Q: What does r2SCAN give for ordered VRhGa$_{0.5}$Al$_{0.5}$ [P-6m2]?
A: The formation energy per atom is -0.57 eV per atom.

Task: estimate the PET-OMat-S (machine-learned potential) result for Ge$_5$Se$_7$ [C2/m] (remark: doubtful: it relaxed to a cell whose proportions differ from the given one's by over 8%).
Answer: formation energy per atom -0.17 eV per atom

Task: estimate the r2SCAN result for Mg$_4$Cd$_2$S$_5$Se [P3m1].
Answer: formation energy per atom -1.34 eV per atom

Q: What does r2SCAN give for TiAgCa$_4$N$_2$ [Amm2]?
A: The formation energy per atom is -0.46 eV per atom.

Q: What does r2SCAN give for TaTiAlO$_6$ [P4$_2$nm]?
A: The formation energy per atom is -3.27 eV per atom.

Q: What does PBEsol give for Sn$_2$Ga$_4$La$_3$ [C2/m]?
A: The formation energy per atom is -0.74 eV per atom.

Q: What does r2SCAN give for Zn$_3$Au$_4$Ti [I4$_1$/amd] (remark: doubtful: it includes the strain energy of another functional's geometry)?
A: The formation energy per atom is -0.26 eV per atom.

Task: estimate the r2SCAN result for CoFeY [Imma].
Answer: formation energy per atom -0.10 eV per atom

Q: What does optPBE-vdW give for CoFeSc$_4$ [P4/mmm]?
A: The formation energy per atom is -0.23 eV per atom.

Q: What does BLYP give for Al$_4$Ni$_2$IrCu [Pmm2]?
A: The formation energy per atom is -0.64 eV per atom.

Task: estimate the OFR2 result for Sc5RhAu4 [P4/mmm] (remark: doubtful: it includes the strain energy of another functional's geometry).
Answer: formation energy per atom -0.85 eV per atom

Q: What does mBEEF give for YNiAl4Sn2 [R-3m] (remark: doubtful: it includes the strain energy of another functional's geometry)?
A: The formation energy per atom is -0.39 eV per atom.

Q: What does SevenNet-l3i5 (machine-learned potential) give for V6WFe [P4/mmm]?
A: The formation energy per atom is -0.11 eV per atom.

Task: estimate the r2SCAN result for ordered ZnS$_{0.5}$Se$_{0.5}$ [Pm].
Answer: formation energy per atom -0.90 eV per atom

Task: estimate the PET-OMat-S (machine-learned potential) result for B$_2$Al$_4$Sb$_3$As$_3$ [P3m1].
Answer: formation energy per atom -0.03 eV per atom

Task: estimate the r2SCAN+SOC result for Ta2Cu2C [R-3m].
Answer: formation energy per atom -0.18 eV per atom